Simulation summary

- beta-SiC, fluorine-on-carbon substitution, 3C polytype, charge +2, spin 1/2, about C3v symmetry, nucleus: C with 4 Si at 1.88 to 1.89 Å, 3.57 Å from the atom with the most spin, mean of 3 alike: r²SCAN on HSE06 geometries (remark: probably depends on the cell's size; in a test radical the isotropic part was over 25% off the all-electron value) isotropic ¹³C hyperfine coupling a 9.82 MHz, axial ¹³C hyperfine coupling b (A∥ = a + 2b) 0.06 MHz